Calculated properties

Sc3ZrRh4 [R-3m]; r²SCAN; reflectance (450 nm): 32 %; reflectance (550 nm): 38 %; reflectance (633 nm): 52 %; reflectance (650 nm): 53 %
Rb2NaNpS4 [P2/m]; r2SCAN+rVV10; net magnetic moment: 0.0 μB per atom
La2Pd2Al [Immm]; r²SCAN; quadrupole coupling size (Pd): 252 MHz; highest NQR line (Pd): 75.2 MHz; field gradient Vzz (Al): -0.73 ×10²¹ V/m²; field gradient's asymmetry (Al): 0.98; quadrupole coupling size (Al): 2.59 MHz; highest NQR line (Al): 0.688 MHz
YMg5Pd6 [P2/m]; r²SCAN; bulk modulus: 99 GPa
NdScGe [I4/mmm]; r²SCAN; resistivity times mean free path along worst axis: 72.2 ×10⁻¹⁶ Ω m²; spin polarisation of current: 64 %
Ba4Zn3Ge5 [P-6m2]; r²SCAN; nearest neighbours (Ge–Ge): 2.56 Å; nearest neighbours (Zn–Ge): 2.56 Å; nearest neighbours (Ba–Ge): 3.52 Å; nearest neighbours (Ba–Zn): 3.52 Å
Ca8Pd3Pt2 [Cmmm]; r²SCAN; reflectance (450 nm): 53 %; reflectance (550 nm): 63 %; reflectance (633 nm): 64 %; reflectance (650 nm): 65 %
Ba2PuSbO6 [I4/m]; r²SCAN; electron density of states mass: 5.8 m_e; effective density of conduction states at 300 K: 3.5e+20 per cm³; distance to the next conduction band of its spin: 0.22 eV; distance to the conduction bottom of the other spin: 0.47 eV; hole density of states mass: 38 m_e; effective density of valence states at 300 K: 5.8e+21 per cm³
MnZr5N6 [C2/m]; r²SCAN; states at the Fermi level per eV per atom of its element (Mn 3d): 0.13; states at the Fermi level per eV per atom of its element (Zr 4d): 0.51; states at the Fermi level per eV per atom of its element (N 2p): 0.11
Rb2PaBr4Cl2 [C2/m]; r2SCAN+rVV10 shifted to the HSE06 gap; onset of direct absorption at 1 per μm: 4.54 eV; calculated onset above band gap: 1.22 eV; onset of direct absorption at 10 per μm: 6.29 eV; direct absorption at 589 nm: 0.00 per μm; efficiency of an ideal solar cell 0.5 μm thick by direct absorption: 0.1 %
SrInGa [C2/m]; r²SCAN; states at the Fermi level per eV per atom of its element (Sr 4d): 0.23; states at the Fermi level per eV per atom of its element (In 5s): 0.049; states at the Fermi level per eV per atom of its element (In 5p): 0.17; states at the Fermi level per eV per atom of its element (Ga 4s): 0.049; states at the Fermi level per eV per atom of its element (Ga 4p): 0.18
AgZnRhF6 [P-31c]; r²SCAN; electron mass (in the ab plane): 6.9 m_e; electron mass (along c): 5.0 m_e
DyPd2Sn [Fm-3m]; r²SCAN; plasma frequency: 4.61 eV; rms Fermi velocity: 5.83 ×10⁵ m/s; resistivity times mean free path: 14.3 ×10⁻¹⁶ Ω m²
BiSn3S6 [P21/m]; HSE06; calculated band gap: 0.0 eV
C30H28O4S4 [P-1]; r2SCAN+rVV10; calculated band gap: 3.2 eV
Ti5AuAl2 [I4/mmm]; r²SCAN; field gradient Vzz (Al): -2.26 ×10²¹ V/m²; field gradient's asymmetry (Al): 0.00; quadrupole coupling size (Al): 7.99 MHz; highest NQR line (Al): 2.40 MHz